WC run on hafnia in P42/nmc, No. 137 finished: elastic constant C33 = 327.4 GPa, elastic constant C44 = 19.70 GPa, Poisson's ratio (Hill average) = 0.353; vs measured: HfO2 (phase not stated): Poisson's ratio = 0.25 (bulk value)
DFT-PBEsol run on GeSi2C3 in I-4m2 finished: elastic constant C33 = 361.4 GPa, elastic constant C44 = 222.8 GPa
DFT-PBEsol run on Al4PAsSb2 in P3m1, No. 156 finished: elastic constant C33 = 131.6 GPa, elastic constant C44 = 25.75 GPa, Poisson's ratio (Hill average) = 0.281, Vickers hardness (empirical estimate) = 4.909 GPa, longitudinal speed of sound in a polycrystal = 5.333 km/s, transverse speed of sound in a polycrystal = 2.945 km/s
DFT-PBEsol run on Na2CdPbO4 in I-4m2, No. 119, under an applied pressure of 3 GPa finished: elastic constant C33 = 128.9 GPa, elastic constant C44 = 51.91 GPa
DFT-PBEsol run on ThCo2H2 in P6/mmm, No. 191 finished: elastic constant C33 = 224.9 GPa, elastic constant C44 = 37.99 GPa, Poisson's ratio (Hill average) = 0.388, longitudinal speed of sound in a polycrystal = 4.440 km/s, transverse speed of sound in a polycrystal = 1.902 km/s, elastic Debye temperature = 289.6 K
DFT-PBE run on GaAlP2 in R3m, on the lattice of GaAlAs2 finished: elastic constant C33 = 110.9 GPa, elastic constant C44 = 39.00 GPa, Poisson's ratio (Hill average) = 0.128, longitudinal speed of sound in a polycrystal = 6.011 km/s, transverse speed of sound in a polycrystal = 3.926 km/s, elastic Debye temperature = 446.3 K
GFN1-xTB (tight binding) run on TiGeSi4N8 in I-4, No. 82 finished: elastic constant C33 = 253.9 GPa, elastic constant C44 = 97.56 GPa, Poisson's ratio (Hill average) = 0.315, longitudinal speed of sound in a polycrystal = 8.613 km/s, transverse speed of sound in a polycrystal = 4.474 km/s, elastic Debye temperature = 677.3 K
DFT-PBE run on Sc2AlN3 in I4/mmm, No. 139 finished: elastic constant C33 = 370.1 GPa, elastic constant C44 = 178.0 GPa
DFT-PBE run on 2H delafossite copper gallium oxide finished: elastic constant C33 = 445.5 GPa, elastic constant C44 = 29.72 GPa, Poisson's ratio (Hill average) = 0.328, longitudinal speed of sound in a polycrystal = 6.138 km/s, transverse speed of sound in a polycrystal = 3.105 km/s, elastic Debye temperature = 460.0 K
DFT-r2SCAN run on Sc2BiAlO6 in R3, No. 146 finished: elastic constant C33 = 221.0 GPa, elastic constant C44 = 71.85 GPa, Poisson's ratio (Hill average) = 0.323, longitudinal speed of sound in a polycrystal = 6.747 km/s, transverse speed of sound in a polycrystal = 3.453 km/s, elastic Debye temperature = 504.4 K
DFT-PBE run on YScGaN3 in P3m1, No. 156 finished: elastic constant C33 = 357.7 GPa, elastic constant C44 = 68.02 GPa
DFT (LDA) run on selenium in P3121, No. 152 finished: elastic constant C33 = 116.7 GPa, elastic constant C44 = 49.62 GPa, Poisson's ratio (Hill average) = 0.224; vs measured: C33 = 74.1 GPa (hexagonal, single crystal, 300 K), C44 = 14.9 GPa (hexagonal, single crystal, 300 K), Poisson's ratio = 0.27 (trigonal, isotropic value calculated from elastic data)
GFN1-xTB (tight binding) run on SiGe in P-6m2 finished: elastic constant C33 = 147.9 GPa, elastic constant C44 = 32.32 GPa, Poisson's ratio (Hill average) = 0.290, Vickers hardness (empirical estimate) = 5.767 GPa, longitudinal speed of sound in a polycrystal = 5.963 km/s, transverse speed of sound in a polycrystal = 3.240 km/s
r2SCAN+rVV10 run on zirconium disulfide in P-3m1, No. 164 finished: elastic constant C33 = 36.98 GPa, elastic constant C44 = 10.07 GPa, Poisson's ratio (Hill average) = 0.221
DFT-PBEsol run on InGa2N3 in P63mc, No. 186 finished: elastic constant C33 = 335.2 GPa, elastic constant C44 = 66.33 GPa, Poisson's ratio (Hill average) = 0.289, Vickers hardness (empirical estimate) = 12.15 GPa, longitudinal speed of sound in a polycrystal = 6.481 km/s, transverse speed of sound in a polycrystal = 3.530 km/s
DFT-PBE run on ScAlN2 in P3m1, No. 156 finished: elastic constant C33 = 196.5 GPa, elastic constant C44 = 67.29 GPa